Simulation summary

compound  space group  system  theory  remark  result
gaseous W(CO)3(PH3)  -  name: tricarbonyl(phosphine)tungsten  r2SCAN-D4//ωB97X-D3(BJ)  not checked against measurements  ionization energy without geometry relaxation 7.74 eV; adiabatic ionization potential 7.67 eV; vertical electron affinity (VEA) 1.48 eV; adiabatic electron affinity Eea 1.66 eV; anion vertical detachment energy 1.67 eV
rock-salt AsSc  -  r²SCAN geometry  r2SCAN + spin-orbit coupling + Boltzmann transport with a constant mean free path  the same calculation in r2SCAN missed its lab check; the mean Hall coefficient's sign depends on the scattering that is assumed  ordinary RH (295 K, B → 0) -6.77 ×10⁻¹⁰ m³/C
gaseous SiHCl2OOH  -  -  ωB97X-D3(BJ)  -  total dipole moment 1.23 D
Cu2O  Pn-3m  interstitial Cl  HSE06  a lower state may be missing; may be too deep; this method missed its lab check on levels  emission bandwidth at room temperature for electron capture by a center of charge 0 0.26 eV
third transition state in the aqueous cleavage of the Ge-H bond of Ge(GeH3)F2-H (a cluster model of germanium) by HF2⁻  -  3 further explicit waters, etchant at 1 mol/L, associative path; at this point: Ge-H breaks and H transfer  B3LYP-D4/C-PCM  -  Ge-H bond distance (bond to the leaving group) 1.798 Å; imaginary frequency magnitude 710 1/cm
AlMe3 adsorbed on bare β-Ga2O3(010)  -  coverage 0.73 per nm², reacted: split into AlC2H6 (on Ga and O) and CH3 (on Ga), 1 Al-C bond opened  r2SCAN+rVV10  not checked against measurements; counts from the monomer, though the vapour can be largely dimers; the surface is metastable, as it has a lower form; other products may be lower  reactive adsorption energy from the gas (negative if exothermic) -4.84 eV
hydroxylated α-Al2O3(0001), with 15.3 bridging OH per nm²  -  Ti atom (bonded to 4 Br, and to 3 O of the surface) of intact adsorbed TiBr4, coverage 0.73 per nm²  r2SCAN+rVV10  -  shortest Ti–Br bond length 2.49 Å; length of the longest titanium–bromine bond 2.66 Å; shortest Ti(adsorbate)–O(surface) bond length 2.12 Å; longest Ti–O(surf) bond length 2.27 Å; perpendicular height above the outermost heavy atom of the adsorbate-free substrate 1.7 Å
fluorinated wurtzite ZnO(0001) (5.6 bridging F/nm²) after substitution of 0.9 O/nm² by 2 F each  -  1.08 nm² slab cell  HSE06//r2SCAN+rVV10  a rebuilt layer, which a real surface needn't reach; the polar slab has an unscreened field  valence band edge of the top half of the slab, referenced to the vacuum level -7.86 eV; LUMO energy of the top half of the slab with respect to the vacuum level -4.92 eV
AlN (10-10) surface, NH2:Al = 1:1 and H:N = 1:1 in the top layer, NH2 on Al and H on N  -  reaction N-H* + N-Hf(NH2)3* → (N)2Hf(NH2)2* + NH3 (condensation; following N-H* + HfCl4 → N-HfCl3* + HCl and then N-HfCl3* + NH3 → N-HfCl2(NH2)* + HCl and then N-HfCl2(NH2)* + NH3 → N-HfCl(NH2)2* + HCl and then N-HfCl(NH2)2* + NH3 → N-Hf(NH2)3* + HCl; the grafted Hf is bonded to one NH and one NH2 of the surface), in-plane supercell area 0.93 nm²  rev-vdW-DF2//r2SCAN+rVV10  not checked against measurements  energy barrier 0.45 eV; activation energy of the reverse reaction starting from the adsorbed products 0.24 eV; maximum uphill energy along the full pathway through desorption, from any state to any later one 1.36 eV
amorphous InGaZnO4  -  O atom (bonded to 1 In, 1 Ga and 1 Zn; 2.89 Å from the defect) at interstitial H (charge +1; as a hydroxyl; nearest metals Ga at 2.3 Å, Ga at 2.4 Å, Zn at 2.6 Å, Zn at 2.6 Å and Ga at 2.9 Å)  HSE06 on r2SCAN geometries  such values missed their lab check; a learned potential made the glass  ¹⁷O NMR quadrupolar coupling parameter C_Q 4.93 MHz
amorphous In-Ga-Zn-O (In:Ga:Zn = 2:3:1)  -  O atom (bonded to 1 Ga and 3 Zn; 3.22 Å from the defect) at an O vacancy holding one H (charge +1; as H on metal; the missing O was bonded to 1 In, 2 Ga and 1 Zn; nearest metals Ga at 2.0 Å, Ga at 2.2 Å, Zn at 2.2 Å, In at 2.6 Å and Ga at 2.9 Å)  LAK on r2SCAN geometries  such values missed their lab check; a learned potential made the glass; includes a lasting rearrangement of the glass  ¹⁷O NMR quadrupolar coupling parameter C_Q -1.60 MHz
mono-Cl-terminated Ge(111), one Cl per top-layer Ge  -  etch step (*Ge)GeCl3 + HCl(g) → *GeH + GeCl4(g) (HCl breaking the last Ge-Ge back bond; once the site has reacted with 2 HCl), 1.25 nm² slab cell  HSE06-D3(BJ)//r2SCAN+rVV10  not checked against measurements; includes the strain of a crowded layer  adsorption energy before reaction (negative if bound) -0.18 eV